At the DFT (r2SCAN) level, Rh2CuGa (Fm-3m) shows a n(Rh 4d) per atom summed over filled states of 8.4, a centroid of the occupied Rh 4d PDOS (EF = 0) of -2.31 eV, a n(Cu 3d) per atom summed over filled states of 9.7, a centroid of the occupied Cu 3d PDOS (EF = 0) of -2.44 eV, a n(Ga 4s) per atom summed over filled states of 1.2 and a centroid of the occupied Ga 4s PDOS (EF = 0) of -7.07 eV.